Relaxed structures from a DFT study of the reaction P-O + H2S → P-SH + H-O of one molecule with one P-O bond in phosphosilicate glass with one P to eight Si (modelled as Si32P4O74)

They can include metastable forms, forms that only their symmetry keeps from distorting, and reference structures, such as a clean host or a free molecule. Many lattices were held, and may come from another functional. Learned potentials proposed many of the starting structures, and made any amorphous part.

A cell of the film with the gas or its products, at a minimum along the reaction's path (2 H, 74 O, 4 P, 1 S and 32 Si atoms), relaxed in r2SCAN+rVV10:
113
Lattice="12.0731 -0.0934 -0.0073 -0.094 11.4388 0.0469 -0.0072 0.0464 11.8446" pbc="T T T"
O 0.399 0.706 0.062
O 3.051 1.083 0.112
Si 4.057 6.019 0.168
O 5.603 1.696 0.259
O 9.941 11.092 0.32
Si 7.176 1.414 0.384
O 1.354 3.116 0.353
O 7.507 4.869 0.444
Si 8.594 10.214 0.361
O 7.334 11.235 0.458
Si 1.613 1.546 0.653
O 10.026 2.769 0.711
P 6.927 6.175 0.734
Si 1.45 4.655 0.762
O 4.004 9.91 0.755
O 3.005 5.07 0.934
O 5.402 6.173 1.083
O 7.714 2.14 1.74
O 8.637 9.288 1.694
O 7.607 6.869 1.974
O 6.085 8.933 2.005
Si 9.22 2.625 2.119
O 1.561 1.275 2.236
O 0.703 4.838 2.21
Si 4.672 9.658 2.181
H 6.603 4.068 2.426
O 0.755 7.405 2.383
Si 7.526 8.43 2.488
O 9.434 4.014 2.944
O 4.884 11.086 2.949
O 9.756 1.465 3.096
P 0.565 6.141 3.076
O 3.738 8.705 3.117
Si 1.142 0.35 3.467
H 5.126 3.38 3.462
O 1.845 10.404 3.539
O 11.571 11.277 3.605
S 6.118 4.26 3.662
O 11.222 5.868 3.723
O 7.716 8.574 4.087
Si 10.294 0.413 4.176
Si 10.306 4.586 4.177
O 1.615 5.865 4.224
Si 2.831 9.391 4.281
O 9.141 10.688 4.534
Si 5.04 11.189 4.563
O 1.573 1.282 4.715
O 11.339 3.481 4.775
O 4.81 1.289 4.979
O 6.533 10.788 4.978
Si 7.871 9.874 5.076
O 2.029 8.308 5.172
O 3.886 10.241 5.211
O 9.334 5.046 5.392
O 3.998 6.642 5.369
Si 2.368 6.737 5.374
O 10.603 1.12 5.605
Si 11.202 2.534 6.097
Si 1.691 1.398 6.293
O 5.066 3.36 6.273
P 4.674 1.865 6.432
Si 4.988 6.883 6.642
O 8.034 9.475 6.645
O 3.144 1.969 6.706
O 6.076 5.702 6.688
O 5.813 8.254 6.669
O 0.555 2.396 6.834
Si 9.066 4.37 6.847
O 1.835 6.127 6.78
O 7.637 3.623 6.898
O 1.443 11.305 6.915
O 10.207 3.255 7.133
Si 6.165 4.178 7.182
O 5.434 1.154 7.451
Si 6.868 8.981 7.672
O 9.121 5.472 8.017
O 4.034 6.901 7.961
O 3.478 10.543 8.059
Si 2.68 6.028 8.165
P 1.989 10.917 8.33
O 6.095 10.168 8.444
O 3.154 4.518 8.515
O 5.763 4.079 8.738
O 1.251 9.57 8.657
O 7.458 8.006 8.831
Si 4.701 10.488 9.17
O 1.901 0.532 9.285
O 11.412 5.636 9.295
O 1.834 6.613 9.385
Si 9.816 5.452 9.478
Si 4.37 4.187 9.556
O 4.831 0.322 10.086
O 4.28 9.22 10.104
O 9.582 4.041 10.204
Si 0.447 6.48 10.192
Si 0.596 9.438 10.183
O 11.488 10.433 10.219
O 10.534 1.539 10.319
O 4.027 2.826 10.291
O 9.239 6.734 10.288
Si 8.069 7.842 10.319
O -0.062 7.993 10.431
O 4.486 5.411 10.608
O 8.504 9.288 10.898
O 8.024 2.064 10.984
Si 9.538 2.65 10.995
Si 11.159 0.253 11.092
Si 4.355 1.476 11.097
O 1.844 9.587 11.2
O 6.959 7.267 11.397
Si 3.358 9.061 11.421
O 0.693 5.643 11.542
O 3.371 7.504 11.828

A cell of the film with the gas or its products, at a minimum along the reaction's path (2 H, 74 O, 4 P, 1 S and 32 Si atoms), relaxed in r2SCAN+rVV10:
113
Lattice="12.0731 -0.0934 -0.0073 -0.094 11.4388 0.0469 -0.0072 0.0464 11.8446" pbc="T T T"
O 0.418 0.689 0.102
O 3.065 1.097 0.104
Si 4.071 6.026 0.145
O 5.615 1.704 0.269
O 1.352 3.114 0.341
O 9.953 11.086 0.344
Si 7.185 1.428 0.413
O 7.507 4.87 0.432
Si 8.6 10.219 0.384
O 7.349 11.249 0.498
Si 1.633 1.553 0.662
Si 1.45 4.658 0.733
P 6.934 6.171 0.747
O 4.047 9.916 0.741
O 10.022 2.785 0.765
O 3.002 5.082 0.886
O 5.402 6.165 1.093
O 8.635 9.278 1.705
O 7.691 2.17 1.776
O 7.609 6.857 1.992
H 5.86 3.845 2.056
O 6.082 8.914 2.051
O 1.602 1.291 2.247
Si 9.195 2.655 2.162
O 0.701 4.852 2.178
Si 4.671 9.652 2.185
O 0.758 7.417 2.364
Si 7.534 8.417 2.508
O 9.401 4.038 2.995
O 4.886 11.072 2.97
O 9.71 1.488 3.146
P 0.573 6.15 3.052
O 3.695 8.71 3.087
S 5.379 4.074 3.286
Si 1.149 0.386 3.479
O 1.835 10.432 3.586
O 11.57 11.33 3.591
H 5.809 2.878 3.703
O 11.233 5.878 3.709
O 7.747 8.561 4.104
Si 10.295 0.433 4.196
Si 10.311 4.616 4.197
O 1.629 5.864 4.191
Si 2.814 9.383 4.28
O 9.163 10.688 4.558
Si 5.047 11.144 4.585
O 1.564 1.323 4.728
O 11.336 3.498 4.788
O 4.815 1.233 5.025
O 6.549 10.764 4.99
Si 7.896 9.862 5.091
O 2.006 8.297 5.16
O 3.902 10.181 5.22
Si 2.373 6.73 5.349
O 4.005 6.675 5.338
O 9.372 5.104 5.428
O 10.618 1.132 5.628
Si 11.207 2.554 6.112
O 5.095 3.348 6.223
Si 1.693 1.431 6.303
P 4.678 1.866 6.451
O 6.079 5.705 6.627
Si 4.995 6.892 6.617
O 3.15 1.996 6.716
O 1.854 6.096 6.749
O 5.827 8.258 6.675
O 8.056 9.464 6.661
O 7.644 3.635 6.832
O 0.56 2.427 6.853
Si 9.072 4.39 6.857
O 1.45 11.335 6.919
O 10.209 3.275 7.148
Si 6.172 4.187 7.136
O 5.431 1.197 7.504
Si 6.879 8.984 7.681
O 4.043 6.887 7.936
O 9.074 5.456 8.061
Si 2.688 6.015 8.142
O 3.487 10.576 8.058
P 1.998 10.945 8.334
O 6.107 10.188 8.428
O 3.164 4.513 8.516
O 5.777 4.1 8.694
O 1.263 9.597 8.659
O 7.452 8.015 8.853
Si 4.716 10.509 9.162
O 1.909 0.558 9.29
O 11.396 5.669 9.269
O 1.831 6.613 9.348
Si 4.399 4.196 9.54
Si 9.809 5.462 9.503
O 4.851 0.326 10.097
O 4.297 9.231 10.083
Si 0.448 6.489 10.165
Si 0.615 9.454 10.187
O 11.504 10.445 10.236
O 4.071 2.838 10.286
O 9.617 4.057 10.254
O 9.238 6.747 10.311
Si 8.065 7.854 10.341
O 10.558 1.556 10.37
O -0.037 8.005 10.425
O 4.527 5.424 10.59
O 8.499 9.305 10.912
O 8.045 2.074 11.02
Si 9.558 2.664 11.043
Si 11.176 0.255 11.126
Si 4.374 1.488 11.098
O 1.869 9.6 11.198
O 6.959 7.283 11.423
Si 3.385 9.074 11.407
O 0.688 5.634 11.505
O 3.398 7.515 11.805

A cell of the film with the gas or its products, at a minimum along the reaction's path (2 H, 74 O, 4 P, 1 S and 32 Si atoms), relaxed in r2SCAN+rVV10:
113
Lattice="12.0731 -0.0934 -0.0073 -0.094 11.4388 0.0469 -0.0072 0.0464 11.8446" pbc="T T T"
O 0.361 0.648 0.114
O 3.018 1.08 0.095
Si 4.06 5.985 0.251
O 5.588 1.585 0.372
O 1.271 3.076 0.376
Si 8.575 10.081 0.409
O 9.935 10.953 0.389
Si 7.172 1.328 0.484
O 7.36 11.157 0.588
Si 1.581 1.511 0.664
O 9.986 2.787 0.717
O 7.266 4.834 0.714
Si 1.411 4.617 0.77
O 3.924 9.872 0.795
O 2.975 4.987 0.905
O 5.242 6.188 1.361
O 8.594 9.057 1.679
O 7.714 2.103 1.822
P 6.598 5.543 1.819
O 6.043 8.898 1.981
Si 9.222 2.644 2.141
O 1.596 1.238 2.249
O 0.714 4.834 2.241
Si 4.64 9.632 2.198
O 7.427 6.727 2.421
O 0.791 7.404 2.402
Si 7.435 8.362 2.56
H 5.796 3.37 2.766
O 4.85 11.082 2.93
O 9.451 4.041 2.954
O 9.837 1.515 3.098
P 0.599 6.145 3.101
O 3.751 8.69 3.188
Si 1.162 0.332 3.487
S 6.142 4.446 3.499
O 1.855 10.384 3.604
O 11.59 11.257 3.598
O 11.258 5.878 3.759
O 7.605 8.681 4.133
Si 10.327 0.427 4.159
Si 10.332 4.596 4.192
O 1.658 5.877 4.245
Si 2.859 9.394 4.352
O 9.132 10.733 4.453
Si 5.017 11.265 4.534
O 1.567 1.281 4.732
O 11.353 3.479 4.789
O 4.754 1.375 4.913
O 6.538 10.975 4.928
Si 7.833 10.01 5.046
O 3.917 10.289 5.238
O 2.08 8.306 5.259
O 9.353 5.052 5.401
O 4.048 6.647 5.398
Si 2.416 6.725 5.412
O 10.631 1.103 5.603
Si 11.211 2.523 6.103
Si 1.697 1.404 6.309
O 5.072 3.4 6.274
P 4.663 1.902 6.396
O 8.002 9.664 6.616
O 3.141 2.01 6.71
O 6.109 5.722 6.724
Si 5.026 6.911 6.681
O 5.85 8.281 6.676
O 7.632 3.616 6.847
Si 9.069 4.354 6.843
O 1.903 6.068 6.806
O 0.556 2.394 6.855
O 1.467 11.313 6.936
O 10.196 3.229 7.13
Si 6.18 4.19 7.199
O 5.441 1.145 7.366
Si 6.915 9.045 7.649
O 9.107 5.433 8.03
O 4.061 6.917 7.995
O 3.482 10.536 8.097
Si 2.727 6.011 8.208
P 1.992 10.913 8.357
O 6.091 10.135 8.508
O 3.236 4.528 8.615
O 7.677 8.073 8.68
O 1.244 9.566 8.663
O 5.827 4.082 8.767
Si 4.691 10.449 9.22
O 1.895 0.522 9.315
O 11.392 5.541 9.326
O 1.821 6.569 9.399
Si 9.788 5.4 9.499
Si 4.463 4.186 9.639
O 4.843 0.295 10.122
O 4.237 9.192 10.142
O 9.499 3.977 10.202
Si 0.422 6.43 10.191
Si 8.043 7.81 10.24
Si 0.567 9.392 10.176
O 11.467 10.392 10.235
O 9.22 6.683 10.301
O 10.47 1.454 10.386
O 4.138 2.811 10.355
O 11.972 7.851 10.369
O 4.613 5.371 10.735
O 8.451 9.238 10.902
Si 9.485 2.595 11.018
Si 4.371 1.437 11.148
O 7.974 1.997 11.062
O 6.786 7.208 11.059
Si 11.119 0.171 11.152
O 1.797 9.508 11.218
H 6.906 6.268 11.308
Si 3.317 9.008 11.452
O 0.661 5.628 11.566
O 3.359 7.451 11.858

A cell of the film after the reaction (2 H, 74 O, 4 P, 1 S and 32 Si atoms), relaxed in r2SCAN+rVV10:
113
Lattice="12.0731 -0.0934 -0.0073 -0.094 11.4388 0.0469 -0.0072 0.0464 11.8446" pbc="T T T"
O 0.358 0.653 0.107
O 3.014 1.077 0.089
Si 4.051 5.998 0.25
O 5.587 1.577 0.374
O 1.273 3.077 0.376
Si 8.576 10.079 0.409
O 9.937 10.95 0.388
Si 7.168 1.326 0.486
O 7.366 11.159 0.595
Si 1.58 1.511 0.661
O 9.986 2.788 0.72
O 7.248 4.818 0.741
Si 1.408 4.619 0.768
O 3.923 9.876 0.795
O 2.968 5 0.904
O 5.232 6.225 1.355
O 8.595 9.049 1.674
O 7.71 2.104 1.831
P 6.566 5.543 1.826
O 6.046 8.914 1.984
Si 9.228 2.639 2.144
O 1.591 1.23 2.244
O 0.704 4.835 2.236
Si 4.639 9.638 2.199
O 7.408 6.727 2.418
O 0.783 7.405 2.401
Si 7.433 8.359 2.557
H 6.37 3.272 2.829
O 4.842 11.088 2.933
O 9.428 4.033 2.968
O 9.841 1.505 3.092
P 0.59 6.144 3.097
O 3.753 8.69 3.187
Si 1.163 0.329 3.487
S 6.005 4.413 3.454
O 1.855 10.38 3.608
O 11.592 11.251 3.604
O 11.246 5.876 3.751
O 7.61 8.678 4.13
Si 10.329 0.422 4.161
Si 10.321 4.598 4.195
O 1.647 5.875 4.243
Si 2.861 9.391 4.353
O 9.132 10.732 4.456
Si 5.015 11.264 4.537
O 1.568 1.284 4.728
O 11.345 3.481 4.787
O 4.757 1.373 4.924
O 6.537 10.97 4.926
Si 7.833 10.005 5.045
O 3.917 10.286 5.24
O 2.085 8.299 5.259
O 9.35 5.057 5.408
O 4.048 6.633 5.39
Si 2.414 6.717 5.408
O 10.628 1.105 5.603
Si 11.207 2.526 6.102
Si 1.694 1.405 6.305
O 5.066 3.402 6.283
P 4.661 1.903 6.404
O 8 9.659 6.615
O 3.138 2.007 6.713
O 6.108 5.723 6.729
Si 5.022 6.908 6.676
O 5.843 8.281 6.668
O 0.555 2.397 6.85
O 7.629 3.613 6.848
Si 9.063 4.355 6.846
O 1.902 6.059 6.801
O 1.46 11.313 6.929
O 10.193 3.231 7.131
Si 6.178 4.191 7.202
O 5.438 1.15 7.379
Si 6.907 9.042 7.646
O 9.098 5.431 8.034
O 4.054 6.92 7.988
O 3.476 10.543 8.093
Si 2.724 6.009 8.205
P 1.985 10.916 8.352
O 6.084 10.137 8.5
O 3.238 4.53 8.619
O 7.663 8.07 8.68
O 1.241 9.568 8.66
O 5.829 4.088 8.772
Si 4.687 10.457 9.214
O 1.884 0.527 9.307
O 11.386 5.548 9.321
O 1.815 6.569 9.392
Si 9.783 5.405 9.5
Si 4.465 4.193 9.645
O 4.841 0.303 10.115
O 4.233 9.202 10.139
O 9.499 3.982 10.21
Si 0.419 6.432 10.189
Si 8.037 7.813 10.239
Si 0.565 9.397 10.173
O 11.462 10.395 10.228
O 9.215 6.688 10.301
O 10.463 1.456 10.385
O 4.141 2.82 10.365
O 11.974 7.855 10.372
O 4.61 5.382 10.737
O 8.445 9.244 10.897
Si 9.484 2.598 11.02
Si 11.116 0.172 11.149
Si 4.37 1.44 11.149
O 7.972 2.004 11.071
O 6.784 7.215 11.068
O 1.794 9.524 11.214
H 6.892 6.272 11.302
Si 3.312 9.018 11.449
O 0.654 5.625 11.56
O 3.343 7.46 11.847

A cell of the film with the gas or its products, at a minimum along the reaction's path (2 H, 74 O, 4 P, 1 S and 32 Si atoms), relaxed in r2SCAN+rVV10:
113
Lattice="12.1253 0.0608 -0.2685 0.059 11.2453 0.1404 -0.2671 0.1407 11.6367" pbc="T T T"
O 11.214 3.522 0.086
O 2.498 3.929 0.084
Si 11.09 7.146 0.096
O 3.141 10.388 0.16
Si 6.552 7.986 0.331
O 5.129 8.743 0.316
Si 9.17 9.633 0.351
O 7.224 1.982 0.593
O 5.502 0.046 0.668
O 7.723 9.018 0.745
Si 3.592 3.027 0.841
Si 4.505 10.087 0.95
O 0.99 0.092 1.297
O 6.399 6.738 1.343
O 9.758 10.381 1.634
O 2.87 1.875 1.702
O 11.103 6.669 1.652
O 4.414 3.992 1.84
Si 7.694 2.287 2.121
O 8.567 3.657 2.282
Si 1.643 1.088 2.398
O 4.253 9.863 2.519
O 1.764 6.478 2.618
O 8.627 1.145 2.756
O 0.498 2.078 2.934
Si 6.077 6.698 2.933
O 6.328 2.537 2.991
P 10.633 6.899 3.116
Si 9.288 10.892 3.09
Si 5.315 3.79 3.157
O 6.132 5.165 3.405
O 9.56 5.816 3.382
O 4.666 7.402 3.361
O 10.2 8.239 3.452
O 2.27 0.299 3.64
Si 9.313 4.212 3.6
O 7.261 7.521 3.648
O 8.046 10.077 3.695
O 10.767 3.572 3.817
P 1.245 5.913 3.842
Si 4.42 8.948 3.837
O 1.174 4.367 3.938
O 11.89 6.428 3.974
Si 0.176 3.075 4.139
O 10.563 10.877 4.072
O 4.349 3.564 4.433
Si 7.295 8.912 4.474
O 5.744 9.376 4.682
O 3.115 9.221 4.754
O 8.423 3.971 4.924
O 2.07 6.366 5.113
Si 2.32 10.604 5.08
Si 11.337 10.562 5.447
O 0.797 10.282 5.479
O 0.506 2.393 5.559
O 8.021 8.599 5.868
Si 4.577 3.827 6.011
O 3.027 0.143 6.125
O 10.993 0.633 6.207
O 6.128 4.159 6.276
Si 7.723 4.421 6.314
O 10.855 9.281 6.313
O 3.715 5.144 6.49
O 8.085 5.977 6.541
Si 11.836 1.943 6.605
P 2.26 5.716 6.558
O 4.001 2.553 6.78
O 1.196 4.799 6.931
Si 8.056 7.509 7.048
Si 3.871 0.997 7.187
O 10.81 3.046 7.178
O 5.35 0.407 7.391
O 2.405 6.992 7.44
O 8.28 3.515 7.542
O 6.711 7.711 7.889
O 9.358 7.853 7.941
Si 10.533 8.966 7.864
O 0.72 1.431 8.031
Si 9.634 3.043 8.281
O 7.753 11.159 8.404
O 3.164 0.932 8.646
O 10.192 10.341 8.629
O 11.785 8.362 8.683
Si 6.211 11.225 8.861
O 9.515 1.622 9.036
Si 2.877 7.152 9.015
O 4.418 7.492 8.999
Si 1.846 1.725 9.131
O 2.117 3.303 9.224
Si 5.86 8.152 9.157
O 5.719 9.755 9.314
Si 9.104 11.323 9.267
O 9.981 4.174 9.398
S 6.202 4.413 9.741
O 2.09 8.343 9.742
H 7.337 5.128 9.772
O 2.583 5.779 9.778
O 6.005 1.035 9.94
Si 1.761 4.488 10.243
O 0.162 4.83 10.204
Si 0.58 8.586 10.243
O 6.59 7.575 10.484
O 1.397 1.23 10.593
P 10.893 4.577 10.594
H 5.716 5.056 10.815
O 0.453 10.083 10.825
O 8.806 10.851 10.787
O 10.287 5.998 10.896
O 4.384 2.499 11.442
Si 5.666 1.491 11.453
O 0.17 7.58 11.456
O 9.841 8.532 11.515
Si 1.389 11.129 11.62

A cell of the film with the gas or its products, at a minimum along the reaction's path (2 H, 74 O, 4 P, 1 S and 32 Si atoms), relaxed in r2SCAN+rVV10:
113
Lattice="12.1253 0.0608 -0.2685 0.059 11.2453 0.1404 -0.2671 0.1407 11.6367" pbc="T T T"
O 10.094 8.547 -0.051
O 10.539 3.818 -0.014
Si 10.858 7.147 -0.001
O 2.598 3.896 0.082
H 7.498 4.776 0.23
O 3.063 10.352 0.152
Si 6.479 7.967 0.316
O 5.027 8.667 0.333
Si 9.072 9.733 0.346
O 7.247 1.783 0.704
O 7.635 9.045 0.664
O 5.504 11.199 0.739
Si 3.655 2.992 0.857
Si 4.422 10.032 0.934
O 0.911 0.146 1.215
O 6.406 6.732 1.36
O 10.942 6.534 1.515
O 9.575 10.538 1.628
O 2.903 1.811 1.662
O 4.402 3.978 1.889
Si 7.652 2.238 2.208
Si 1.603 1.105 2.321
O 8.463 3.658 2.255
O 4.203 9.863 2.515
O 1.7 6.622 2.636
O 0.5 2.177 2.807
Si 6.047 6.699 2.945
O 8.616 1.204 2.967
O 6.277 2.515 3.048
P 10.513 6.893 2.972
Si 5.286 3.786 3.208
O 10.096 8.263 3.192
Si 9.246 10.923 3.152
O 9.436 5.843 3.339
O 6.1 5.168 3.432
O 4.629 7.4 3.354
O 2.124 0.267 3.576
Si 9.231 4.234 3.556
O 10.703 3.615 3.708
O 7.218 7.535 3.66
P 1.142 5.999 3.815
Si 4.374 8.945 3.831
O 8.024 10.09 3.772
O 1.094 4.45 3.857
O 11.759 6.475 3.874
Si 0.12 3.135 4.03
O 10.591 10.852 4.037
O 4.301 3.555 4.465
Si 7.245 8.913 4.505
O 3.061 9.224 4.734
O 5.692 9.379 4.687
O 8.343 3.994 4.877
Si 2.284 10.621 5.043
O 1.898 6.408 5.142
O 0.434 2.431 5.439
Si 11.324 10.601 5.449
O 0.793 10.309 5.558
O 7.964 8.561 5.89
O 3.083 0.213 5.984
Si 4.508 3.859 6.036
O 10.967 0.687 6.179
O 6.043 4.282 6.287
Si 7.655 4.419 6.284
O 10.771 9.332 6.284
Si 11.798 2.028 6.524
O 3.599 5.161 6.458
P 2.134 5.708 6.559
O 8.125 5.937 6.588
O 4.009 2.571 6.838
O 1.108 4.743 6.919
Si 3.871 0.987 7.144
O 10.734 3.111 7.071
Si 8.042 7.478 7.074
O 5.347 0.401 7.379
O 8.153 3.372 7.419
O 2.269 6.962 7.467
Si 10.499 9.01 7.843
O 0.717 1.586 7.935
O 6.686 7.634 7.906
O 9.327 7.898 7.957
Si 9.554 3.068 8.162
O 7.773 11.244 8.351
O 3.094 0.796 8.553
O 11.795 8.404 8.579
O 10.19 10.379 8.64
Si 6.239 11.249 8.839
O 4.342 7.621 8.874
O 9.54 1.69 9.012
Si 2.852 7.107 9.009
Si 1.846 1.689 9.062
Si 5.821 8.158 9.133
O 2.334 3.201 9.245
O 9.78 4.344 9.162
Si 9.107 11.389 9.247
O 5.807 9.765 9.311
O 2.762 5.676 9.707
O 2.022 8.192 9.84
O 6.034 1.056 9.933
Si 1.896 4.414 10.214
O 0.314 4.685 10.211
Si 0.491 8.486 10.224
O 1.308 1.128 10.47
O 6.453 7.518 10.477
S 7.412 4.496 10.6
P 9.461 4.699 10.646
O 9.717 6.248 10.728
O 8.749 10.932 10.759
H -0.209 4.301 10.943
O 0.385 9.958 10.874
O -0.06 7.418 11.314
Si 5.694 1.409 11.476
O 4.503 2.51 11.492
Si 1.312 11.076 11.568

A cell of the film after the reaction (2 H, 74 O, 4 P, 1 S and 32 Si atoms), relaxed in r2SCAN+rVV10:
113
Lattice="12.1253 0.0608 -0.2685 0.059 11.2453 0.1404 -0.2671 0.1407 11.6367" pbc="T T T"
O 10.065 8.47 -0.057
Si 10.892 7.106 0.063
O 10.443 3.643 0.165
Si 6.402 7.927 0.313
O 4.991 8.703 0.339
Si 9.043 9.661 0.335
O 3.069 10.407 0.26
O 7.217 1.887 0.643
O 7.607 8.963 0.616
O 5.525 11.249 0.725
Si 3.55 3.084 0.818
Si 4.457 10.078 0.978
O 0.837 0.135 1.204
O 6.312 6.721 1.375
O 2.718 1.932 1.577
O 10.904 6.522 1.592
O 9.526 10.449 1.637
O 4.276 4.01 1.917
Si 7.598 2.256 2.18
Si 1.517 1.124 2.293
O 8.424 3.65 2.327
O 1.658 6.566 2.647
O 4.338 9.9 2.569
O 8.521 1.158 2.902
O 0.377 2.109 2.862
O 6.195 2.505 2.982
Si 5.99 6.675 2.959
P 10.478 6.868 3.05
Si 9.159 10.887 3.14
Si 5.213 3.774 3.195
O 10.068 8.236 3.293
O 6.036 5.145 3.448
O 9.411 5.816 3.43
O 4.58 7.391 3.375
O 2.171 0.303 3.505
Si 9.183 4.207 3.63
O 7.172 7.492 3.683
O 10.649 3.58 3.808
P 1.106 5.949 3.83
O 7.928 10.057 3.75
O 1.047 4.4 3.874
O 11.741 6.443 3.93
Si 4.374 8.937 3.863
Si 0.063 3.096 4.077
O 10.47 10.844 4.079
O 4.286 3.513 4.492
Si 7.216 8.867 4.53
O 3.017 9.232 4.687
O 5.663 9.299 4.795
O 8.292 3.951 4.95
Si 2.263 10.646 4.974
O 1.888 6.351 5.149
O 0.753 10.357 5.439
Si 11.294 10.59 5.438
O 0.431 2.415 5.487
O 8.009 8.539 5.884
O 3.053 0.198 5.953
Si 4.492 3.807 6.061
O 10.964 0.656 6.21
O 10.851 9.3 6.309
O 6.016 4.242 6.359
Si 7.63 4.394 6.359
O 3.548 5.087 6.485
Si 11.773 2.006 6.556
P 2.112 5.689 6.574
O 8.078 5.924 6.623
O 4.006 2.513 6.857
O 1.045 4.776 6.979
Si 3.844 0.929 7.138
O 10.699 3.093 7.077
Si 8.08 7.471 7.081
O 5.309 0.319 7.393
O 8.163 3.412 7.536
O 2.268 6.945 7.47
O 9.405 7.823 7.931
Si 10.555 8.962 7.862
O 0.671 1.618 8.001
O 6.77 7.697 7.966
Si 9.575 3.043 8.234
O 7.77 11.316 8.354
O 3.043 0.737 8.534
O 11.833 8.358 8.634
O 10.164 10.316 8.647
O 4.332 7.87 8.69
H 0.308 4.993 8.862
Si 6.242 11.296 8.861
O 9.584 1.64 9.039
Si 2.963 7.115 8.965
Si 1.851 1.684 9.078
Si 5.825 8.235 9.125
O 2.408 3.183 9.207
O 9.967 4.238 9.278
Si 9.109 11.355 9.255
O 5.915 9.815 9.421
O 3.189 5.644 9.583
O 0.6 5.074 9.789
O 5.974 1.144 9.906
H 7.38 5.529 9.892
O 2.06 8.029 9.915
Si 2.096 4.521 10.051
Si 0.546 8.428 10.275
O 1.34 1.15 10.502
O 6.284 7.451 10.466
S 7.49 4.524 10.777
P 9.562 4.592 10.756
O 9.892 6.13 10.775
O 0.481 9.943 10.83
O 8.731 10.875 10.757
O -0.016 7.451 11.437
Si 5.645 1.485 11.458
O 4.423 2.552 11.507
O 2.309 4.18 11.609
Si 1.32 11.087 11.585

A cell of the film after the gas was taken out (74 O, 4 P and 32 Si atoms), relaxed in r2SCAN+rVV10:
110
Lattice="12.1253 0.0608 -0.2685 0.059 11.2453 0.1404 -0.2671 0.1407 11.6367" pbc="T T T"
O 11.256 3.52 0.077
O 2.516 3.958 0.071
Si 11.101 7.146 0.094
O 3.149 10.389 0.17
Si 6.538 7.942 0.327
O 5.128 8.728 0.321
Si 9.165 9.614 0.33
O 7.225 2.009 0.57
O 5.511 0.042 0.651
O 7.724 8.975 0.698
Si 3.598 3.05 0.836
Si 4.517 10.078 0.951
O 0.993 0.09 1.304
O 6.394 6.726 1.373
O 9.738 10.353 1.625
O 2.86 1.888 1.671
O 11.091 6.683 1.655
O 4.394 3.999 1.87
Si 7.689 2.289 2.109
O 8.565 3.653 2.296
Si 1.648 1.1 2.39
O 4.284 9.866 2.525
O 1.752 6.474 2.604
O 8.611 1.13 2.726
O 0.494 2.075 2.938
O 6.32 2.531 2.975
Si 6.071 6.691 2.958
P 10.624 6.899 3.121
Si 9.269 10.878 3.077
Si 5.31 3.783 3.171
O 6.122 5.158 3.435
O 9.559 5.809 3.387
O 4.659 7.4 3.379
O 10.186 8.234 3.47
O 2.299 0.323 3.629
Si 9.305 4.208 3.617
O 7.254 7.508 3.68
O 8.024 10.069 3.684
O 10.756 3.56 3.833
P 1.238 5.91 3.831
Si 4.424 8.95 3.846
O 1.164 4.365 3.928
O 11.887 6.429 3.971
Si 0.17 3.072 4.142
O 10.538 10.874 4.066
O 4.363 3.537 4.458
Si 7.291 8.909 4.488
O 3.11 9.234 4.745
O 5.741 9.37 4.706
O 8.406 3.973 4.938
O 2.072 6.357 5.098
Si 2.32 10.621 5.064
O 0.791 10.306 5.44
Si 11.333 10.568 5.431
O 0.511 2.397 5.563
O 8.033 8.614 5.877
Si 4.576 3.821 6.032
O 3.016 0.153 6.122
O 10.99 0.638 6.192
O 6.116 4.19 6.325
Si 7.718 4.433 6.335
O 10.876 9.286 6.31
O 3.69 5.127 6.5
P 2.241 5.718 6.549
O 8.092 5.989 6.544
Si 11.828 1.947 6.602
O 4.026 2.542 6.812
O 1.166 4.813 6.923
Si 8.072 7.52 7.055
Si 3.865 0.982 7.198
O 10.792 3.048 7.163
O 5.33 0.359 7.407
O 2.388 7.001 7.42
O 8.271 3.528 7.564
O 6.732 7.725 7.903
O 9.38 7.859 7.939
Si 10.549 8.975 7.861
O 0.699 1.44 8.042
Si 9.633 3.051 8.283
O 7.753 11.174 8.4
O 3.145 0.916 8.65
O 10.198 10.351 8.62
O 11.799 8.372 8.684
O 4.417 7.513 8.935
Si 6.217 11.221 8.874
O 9.517 1.628 9.037
Si 2.878 7.162 8.989
Si 1.835 1.723 9.135
O 2.123 3.299 9.221
Si 5.864 8.146 9.165
Si 9.109 11.328 9.261
O 10.003 4.172 9.399
O 5.762 9.75 9.37
O 2.605 5.778 9.739
O 2.101 8.344 9.741
O 6.004 1.071 9.926
Si 1.778 4.498 10.227
O 0.181 4.845 10.189
Si 0.591 8.586 10.248
O 6.532 7.492 10.487
O 1.397 1.231 10.601
P 10.918 4.579 10.588
O 0.464 10.082 10.831
O 8.803 10.848 10.778
O 10.307 5.994 10.9
O 4.407 2.531 11.444
Si 5.663 1.496 11.451
O 0.185 7.578 11.46
O 9.859 8.534 11.489
Si 1.397 11.129 11.627
